formula; system; theory; remark; result
gas-phase reaction WO2Cl2 + NH3 → WO2Cl(NH2) + HCl; -; transition-state theory on ωB97M-V//PBE0-D3(BJ); "not checked against measurements; the barrier from the reactants' complex may be much higher"; "common logarithm of the pseudo-unimolecular rate constant in s⁻¹ at 200 °C with the co-reactant at 100 Pa -4.2; common logarithm of the pseudo-unimolecular rate constant in s⁻¹ at 300 °C with the co-reactant at 100 Pa -3.0; common logarithm of the pseudo-unimolecular rate constant in s⁻¹ at 400 °C with the co-reactant at 100 Pa -2.1"
amorphous Ga-Zn oxide (Ga:Zn = 1:2); "O atom (bonded to 2 Ga and 2 Zn; 2.78 Å from the defect) at an O vacancy holding two H (charge +2; as one H on metal and a hydroxyl; the missing O was bonded to 2 Ga and 1 Zn; nearest metals Ga at 1.8 Å, Ga at 1.9 Å, Zn at 2.3 Å, Zn at 2.7 Å and Zn at 3.6 Å)"; r²SCAN; "such values missed their lab check; a learned potential made the glass"; "¹⁷O NMR quadrupolar coupling parameter C_Q -3.52 MHz; electric-field-gradient (EFG) asymmetry η 0.40"